Calculated properties

With DFT (PBEsol), we obtain for Ir₃CuAl₃ intermetallic (space group R3m) (-2.4% (101̄0) biaxial strain) a computed bandgap energy of 0.00 eV. Calculations on Pd₂CuIn intermetallic (space group P4/mmm) with WC yield a density of states within about 0.2 eV of the Fermi energy of 0.224 states/eV per atom and an avg. Fermi velocity v_F of 6.343 10⁵ m/s.